Calculated properties

Calculations on Ho₂O₂Te (No. 164) with DFT (PBEsol) yield a net magnetic moment μ of 1.53 Bohr magnetons per atom.

With PBE0, we obtain for CrTaO₄ (No. 109) (spin-polarized, FM) a net magnetic moment μ of 0.50 Bohr magnetons per atom.

Calculations on CrFeSeTe (P3m1) with PW91 yield a net magnetic moment μ of 1.00 Bohr magnetons per atom.

With DFT (PBE), we obtain for Co₁₀In₃Ga₂Si (No. 6) a net magnetic moment μ of 0.56 Bohr magnetons per atom.

Experiment gives PdMnSb (F-43m) a saturation moment per atom of 1.32 μB (C1b). Calculations on half-Heusler PdMnSb with r2SCAN+rVV10 yield a net magnetic moment μ of 1.41 Bohr magnetons per atom.

With DFT (PBE), we obtain for pyrochlore Nd₂Ir₂O₇ a net magnetic moment μ of 0.55 Bohr magnetons per atom.

Calculations on V₃Sb₂Se₃ (No. 189) (uniaxially strained by +2.4% along [0001]) with AM05 yield a net magnetic moment μ of 0.42 Bohr magnetons per atom.

Calculations on Fe₅Co₃PtNi (No. 38) with LDA (VWN) yield a net magnetic moment μ of 1.72 Bohr magnetons per atom.